First-principles data

Hf2NiIr [Fm-3m]
functional: WC
remark: doubtful
⟨v_F⟩: 4.464 10⁵ m/s

K2NiF4-type Sr2MnO4, -1.2% (100) biaxial strain
functional: DFT-r2SCAN
remark: not the ground state
maximum spin magnetic moment on a single atom: 2.542 Bohr magnetons
strain energy per atom: 3.603 meV atom⁻¹
mean in-plane stress σ_∥ (positive = tensile): -3.853 GPa
observed: unstrained Sr2MnO4 (K2NiF4 type, I4/mmm): ordered moment = 2.42 μB (for Mn, along c, neutron diffraction)

MgZn7O8 [P3m1]
functional: r2SCAN+D3(BJ)
computed electronic band gap: 1.5 eV

TiAl2 [P6/mmm]
functional: DFT-PBEsol
N(E) within ~0.2 eV of E_F: 1.029 states/eV per atom
⟨v_F⟩: 2.487 10⁵ m/s

AuLi [P213]
functional: r2SCAN+SOC
cell volume per atom: 15 Å³ per atom

CoNi3Pd2 [P2/m, #10]
functional: DFT-HSE06
remark: doubtful
E_f: -0.3 eV atom⁻¹

PtPd3 [Pmm2, #25]
functional: DFT-r2SCAN
electron-phonon coupling constant λ: 0.680
electron mean free path at 300 K: 3.091 nm

FrRb2TaO4 [I-42m, #121]
functional: DFT-PBEsol
cell volume per atom: 23 Å³ per atom

Na2LiN9 [C2/m, #12]
functional: DFT-HSE06
computed electronic band gap: 5.3 eV

ordered In0.5Ga0.5Pd [Cmcm, #63]
functional: PET-OMat-S (machine-learned potential)
cell volume per atom: 17 Å³ per atom

RuCu2 [P-3m1, #164]
functional: PET-MAD-S 1.6 (machine-learned potential)
E_f: 0.2 eV atom⁻¹

WVSi4 [P4/nmm]
functional: DFT-HSE06
E_f: -0.4 eV atom⁻¹